Formula, Space group, System, Method, Result
BaNF, C2/m, element: N, r²SCAN, V_zz(N) -1.95 10²¹ V/m²; field-gradient asymmetry (V_xx − V_yy)/V_zz at the N nucleus 0.11; ¹⁴N NQCC 0.962 MHz; ¹⁴N NQR frequency ν_+ 0.748 MHz
(C3H7N6)2Cl2·H2O, Cmc21, -, r2SCAN+D4, V_zz(N) -7.41 10²¹ V/m²; field-gradient asymmetry (V_xx − V_yy)/V_zz at the N nucleus 0.29; ¹⁴N NQR frequency ν_+ 3.015 MHz